First-principles data

## monoclinic PdPt₇Te₁₂ (space group #6)
PET-OMat-S (machine-learned potential) results
transverse speed of sound in a polycrystal: 1.627 km/s
elastic Debye temperature: 184.1 K

## HfTiSi2 (space group C2)
r²SCAN results
transverse speed of sound in a polycrystal: 3.648 km/s
elastic Debye temperature: 478.9 K